When Mn2SnTiO6 (R3, #146) is calculated with LDA (remark: doubtful: it includes the strain energy of another functional's geometry), the E_f is -2.30 eV atom⁻¹.